Computed values

Task: estimate the r2SCAN+rVV10 result for iPrOH adsorbed on Si(110), with one H on each top Si atom (adsorbed as the whole molecule, 0.80 per square nanometre).
Answer: min. nonbonded d(O···Si), O in adsorbate, Si in surface 3.29 Å